{"compound": "Sr2MoO4", "space_group": "Pbca", "system": "(100) surface, terminated by a half-occupied layer of O, with Sr2MoO2 beneath, from the bulk band edges", "method": "hybrid DFT (HSE06)", "electron affinity [eV]": 2.5}
{"compound": "CuInGa4Se8", "space_group": "P-42m", "system": "(103) surface, Se-terminated, with Se and Ga beneath, from the bulk band edges", "method": "hybrid DFT (HSE06)", "electron affinity [eV]": 4.7}
{"compound": "CdSbS2Br", "space_group": "C2/m", "system": "(001) surface, S-terminated, with Sb beneath, from the bulk band edges", "method": "DFT (r2SCAN)", "electron affinity [eV]": 3.8}
{"compound": "ScWO4", "space_group": "Cmmm", "system": "(111) surface, terminated by 2 O, with ScW beneath, from the bulk band edges", "method": "r2SCAN+U", "electron affinity [eV]": 3.8}
{"compound": "CuSO4", "space_group": "Pnma", "system": "(010) surface, terminated by a half-occupied layer of O, with a half-occupied layer of SO2, a half-occupied layer of O and Cu beneath, from the bulk band edges", "method": "hybrid DFT (HSE06)", "electron affinity [eV]": 6.9}
{"compound": "Ag2HgGeTe3S", "space_group": "Cm", "system": "(110) surface, terminated by a half-occupied layer of Te, with Ag beneath, from the bulk band edges", "method": "r2SCAN+rVV10", "electron affinity [eV]": 5.2}
{"compound": "anorpiment (As2S3)", "system": "(011) surface, S-terminated, with S, As, As and S beneath, from the bulk band edges", "method": "hybrid DFT (HSE06)", "electron affinity [eV]": 3.8}
{"compound": "Bi2SnTe4", "space_group": "R-3m", "system": "(10-110) surface, ending in Te over Bi, from the bulk band edges", "method": "hybrid DFT (HSE06)", "electron affinity [eV]": 4.0}
{"compound": "Ag2AlBS4", "space_group": "I-4", "system": "(110) surface, S-terminated, with AgB beneath, from the bulk band edges", "method": "hybrid DFT (HSE06)", "electron affinity [eV]": 3.3}
{"compound": "Cu2BeSiSe4", "space_group": "I-42m", "system": "(102) surface, ending in Cu2BeSiSe4 over Cu2BeSiSe4, from the bulk band edges", "method": "DFT (r2SCAN)", "electron affinity [eV]": 4.1}
{"compound": "tetragonal MgF2", "system": "(100) surface, F-terminated, with Mg beneath, from the bulk band edges", "method": "hybrid DFT (HSE06)", "electron affinity [eV]": 2.1}
{"compound": "Ag2HgSiS4", "space_group": "Pmn21", "system": "(010) surface, ending in Ag2S2 over SiS, from the bulk band edges", "method": "hybrid DFT (HSE06)", "electron affinity [eV]": 4.3}
{"compound": "ε-Bi2O3", "space_group": "Pccn", "system": "(010) surface, O-terminated, with Bi beneath, from the bulk band edges", "method": "DFT (r2SCAN)", "electron affinity [eV]": 4.0}
{"compound": "RbO3", "space_group": "P21/c", "system": "(10-1) surface, O-terminated, with Rb beneath, from the bulk band edges", "method": "DFT (r2SCAN)", "electron affinity [eV]": 3.3}
{"compound": "Ga2GeO4", "space_group": "Ama2", "system": "(010) surface, ending in Ge over 2 O, from the bulk band edges", "method": "DFT (r2SCAN)", "electron affinity [eV]": 2.9}
{"compound": "Ag(AsF6)2", "space_group": "P-1", "system": "(001) surface, F-terminated, with F and AsF beneath, from the bulk band edges", "method": "hybrid DFT (HSE06)", "remark": "The electron affinity lies outside the usual range, so it may be wrong", "electron affinity [eV]": 8.8}
{"compound": "AgCd2InS4", "space_group": "I-42m", "system": "(001) surface, terminated by a half-occupied layer of Cd, with 2 S beneath, from the bulk band edges", "method": "r2SCAN+rVV10", "electron affinity [eV]": 4.5}
{"compound": "BaAl2Si2O8", "space_group": "P-3", "system": "(10-10) surface, ending in half a plane of BaO2 over AlSiO, from the bulk band edges", "method": "DFT (r2SCAN)", "electron affinity [eV]": 2.3}
{"compound": "Ag2GeTe3", "space_group": "Cc", "system": "(11-1) surface, ending in half a plane of Ag over Ag and Te, from the bulk band edges", "method": "hybrid DFT (HSE06)", "electron affinity [eV]": 5.1}
{"compound": "GeAs2O7", "space_group": "P-1", "system": "(010) surface, terminated by a half-occupied layer of Ge, with O beneath, from the bulk band edges", "method": "hybrid DFT (HSE06)", "electron affinity [eV]": 5.2}
{"compound": "Ni2TiO4", "space_group": "Fd-3m", "system": "(111) surface, terminated by a half-occupied layer of Ni, with 4 O beneath, from the bulk band edges", "method": "r2SCAN+U", "electron affinity [eV]": 1.6}
{"compound": "ilmenite CdSnO3", "system": "(0001) surface, Cd-terminated, with 3 O beneath, from the bulk band edges", "method": "hybrid DFT (HSE06)", "electron affinity [eV]": 4.3}
{"compound": "Ba3Ga4O9", "space_group": "P-1", "system": "(001) surface, ending in Ga over 3 O, Ba and BaGaO, from the bulk band edges", "method": "hybrid DFT (HSE06)", "electron affinity [eV]": 1.8}
{"compound": "Sr2ZrTe4", "space_group": "Pbam", "system": "(011) surface, Te-terminated, with Sr beneath, from the bulk band edges", "method": "r2SCAN+rVV10", "electron affinity [eV]": 3.9}